DFT results

4H-ZnS (space group P63mc), C substituting for S (site 1 of 2), 1 in 16
functional: B3PW91
remark: doubtful
net spin moment of the cell: 2 μB